Computed values

Crystal & Case & Method & Remark & Result \\
\hline
a-InGaZnO$_{4}$ obtained at a quenching rate of 3 K ps⁻¹ & Ga atom (bonded to 4 O; 3.22 Å from the defect) at interstitial H (charge -1; as a hydroxyl; nearest metals Zn at 2.5 Å, Zn at 2.6 Å, Ga at 2.7 Å, Zn at 2.8 Å and Ga at 3.2 Å) & LAK on r²SCAN geometries & such values missed their lab check; a learned potential made the glass; metals trap two of the electrons, and in HSE06 such forms are almost never as stable as charge +1; includes a lasting rearrangement of the glass; the sign means little, as η is near 1 & C_Q(⁷¹Ga) 8.2 MHz \\
amorphous In-Ga-Zn oxide (In:Ga:Zn = 2:1:1) & Ga atom (bonded to 4 O; 2.77 Å from the defect) at an O vacancy (charge +2; the missing O was bonded to 1 In, 1 Ga and 2 Zn; nearest metals Zn at 1.9 Å, In at 2.4 Å, Zn at 2.8 Å, Ga at 2.8 Å and Ga at 3.6 Å) & r²SCAN & such values missed their lab check; a learned potential made the glass; includes a lasting rearrangement of the glass & C_Q(⁷¹Ga) 18.4 MHz; asymmetry parameter of the nuclear quadrupole interaction 0.13 \\
amorphous oxide with a metal composition of In:Ga:Zn = 1:3:2 & Ga atom (bonded to 4 O; 2.39 Å from the defect) at interstitial H (charge -1; as H on metal; nearest metals Ga at 1.6 Å, Ga at 2.4 Å, Zn at 2.4 Å, Ga at 2.8 Å and Zn at 2.9 Å) & HSE06 on r²SCAN geometries & such values missed their lab check; a learned potential made the glass; usually not the lowest form at this charge; includes a lasting rearrangement of the glass & C_Q(⁷¹Ga) 22.5 MHz \\
amorphous In-Ga-Zn oxide (In:Ga:Zn = 4:2:3) & Ga atom (neighbours O at 1.82, 1.91 and 1.95 Å; H at 1.57 Å; nearest metal Zn at 2.97 Å; 1.57 Å from the defect) at an O vacancy holding one H (charge -1; as H on metal; the missing O was bonded to 1 In, 1 Ga and 1 Zn; nearest metals Zn at 1.8 Å, In at 1.8 Å, In at 2.8 Å, In at 2.9 Å and Ga at 3.1 Å) & r²SCAN & such values missed their lab check; a learned potential made the glass; metals trap two of the electrons, and in HSE06 such forms are almost never as stable as charge +1 & C_Q(⁷¹Ga) -24.5 MHz; asymmetry parameter of the nuclear quadrupole interaction 0.80 \\
amorphous Ga2O3 & Ga atom (neighbours O at 1.80, 1.87, 1.89 and 1.90 Å; nearest metal Ga at 2.94 Å; 2.37 Å from the defect) at interstitial H (charge +1; as a hydroxyl; nearest metals Ga at 2.4 Å, Ga at 2.6 Å, Ga at 2.6 Å, Ga at 3.1 Å and Ga at 3.4 Å) & HSE06 on r²SCAN geometries & such values missed their lab check; a learned potential made the glass; includes a lasting rearrangement of the glass & C_Q(⁷¹Ga) -24.5 MHz; asymmetry parameter of the nuclear quadrupole interaction 0.29 \\
amorphous oxide with a metal composition of In:Ga:Zn = 2:2:1 & Ga atom (bonded to 4 O at 1.82 to 1.91 Å) (the higher in coupling of 2 such), defect-free, melt-quenched sample 6 & HSE06 on r²SCAN geometries & such values missed their lab check; a learned potential made the glass & C_Q(⁷¹Ga) 25.9 MHz \\
amorphous Ga-Zn-O with Ga:Zn = 1:2 & Ga atom (bonded to 4 O; to 5 O without the defect; 3.78 Å from the defect) at an O vacancy holding two H (charge 0; as two H on metals; the missing O was bonded to 2 Ga and 1 Zn; nearest metals Ga at 1.8 Å, Zn at 2.0 Å, Zn at 2.5 Å, Zn at 2.6 Å and Zn at 3.5 Å) & r²SCAN & such values missed their lab check; a learned potential made the glass; includes a lasting rearrangement of the glass & C_Q(⁷¹Ga) 13.3 MHz; asymmetry parameter of the nuclear quadrupole interaction 0.64 \\
amorphous oxide with a metal composition of In:Ga:Zn = 1:1:2 & Ga atom (bonded to 4 O; 3.45 Å from the defect) at an O vacancy holding two H (charge +2; as one H on metal and a hydroxyl; the missing O was bonded to 2 In and 2 Zn; nearest metals Zn at 1.8 Å, In at 2.1 Å, In at 2.4 Å, Zn at 3.0 Å and Ga at 3.4 Å) & LAK on r²SCAN geometries & such values missed their lab check; a learned potential made the glass & C_Q(⁷¹Ga) 15.6 MHz \\